According to r2SCAN, TiMo₃N₄ (P6₃/mmc) has a cell parameter a of 5.705 Å and a c of 5.606 Å.

At the HISS level, a (11-20) film of Gd2O3 (about 7 Å thick, with La for the outermost Gd) shows a calculated bandgap of 4.15 eV.

At the r2SCAN+rVV10 level, a neutral Sb vacancy in SbP (P-1) (36-atom cell) (remark: doubtful: the cells may differ in a second way, such as a distortion that only some of them made, so their differences needn't come from the stated change) shows a DOS within ~0.4 eV of EF of 0.143 states/eV per atom.

At the HSE06 level, In₂Ga₂Al₃As₇ (Cm) shows a calculated maximum gap around the Fermi energy of 1.133 eV and a calculated energy separation between the highest filled and lowest empty states of 1.133 eV.

According to rev-vdW-DF2, a neutral Sr vacancy (14-fold site) in Sr5InGe2 (Fmmm) (32-atom cell) has a DOS within ~0.4 eV of EF of 0.829 states/eV per atom.

At the r2SCAN level, Al₂CS (I-42d) (remark: doubtful) shows a hole effective mass (harmonic mean over directions) of 0.519 m₀.

According to HSE06, Sc4ZrN4 (I4/m) (remark: doubtful: it includes the strain energy of another functional's geometry) has an E_f of -1.81 eV/atom.

According to MACE-MPA-0 (machine-learned potential), double perovskite MgLa₂ZrO₆ has a softest optical mode frequency at q = 0 (negative if unstable) of 79.05 cm⁻¹.

According to optB88-vdW, the (101) surface of Ba9Ga4 (I4/m) (10.4 Å film) has a work function Φ of 2.32 eV.

At the HSE06 level, the (110) surface of Au2Ag7Ga2 (C2/m) (4.6 Å film) (remark: doubtful: it includes the strain energy of another functional's geometry) shows a surface formation energy of 0.76 J/m².

According to PBEsol, neutral platinum on the zinc site in YPt₂Zn (P4/mmm) (calculated in a cell of 32 atoms) has an average outward displacement of the defect's nearest neighbors of 0.038 Å and a maximum host-atom displacement Δr_max of 0.118 Å.

At the PBEsol level, a (100)-oriented film of CrB (ca. 9 Å thick, outermost chromium exchanged for tungsten) shows a work function Φ of 5.02 eV.